Computed values

formula, symmetry, system, theory, remark, DFT-RPBE energy of side-by-side CH₄ dissociation products [eV]
La-Ni-Cu compound LaNiCu₄, "P6̄m2, no. 187", (101̄0)-oriented surface, RPBE, -, 0.06
lanthanum iridium antimonide LaIrSb, "Pnma, no. 62", (101)-oriented surface, RPBE, -, 0.62
Rh-In-Sn compound Rh₂In₂Sn, "P3̄m1, no. 164", (0001)-oriented surface, RPBE, "on (0001), nearest to Rh", 1.63
lanthanum hafnium nitride LaHfN₂, "R3̄m, no. 166", (101̄4)-oriented surface, RPBE, "on (10−14), nearest to La and N", 0.46
scandium rhodium arsenide ScRhAs, "P6̄2m, no. 189", (112̄1)-oriented surface, RPBE, -, 0.23
HoZrN2, R-3m, (10-14) surface, RPBE, -, 1.06
RhCu7, Fm-3m, (111) surface, RPBE, -, 0.71
scandium iridium antimonide ScIrSb, "F4̄3m, no. 216", (110)-oriented surface, RPBE, "on (110), nearest to Ir", 0.22
Pd2Ga3, P-3m1, (01-11) surface, RPBE, -, 1.08
lanthanum iridium arsenide LaIrAs, "I4₁md, no. 109", (112)-oriented surface, RPBE, -, 0.05
thorium manganese germanide ThMnGe, "P4/nmm, no. 129", (001)-oriented surface, RPBE, -, 0.95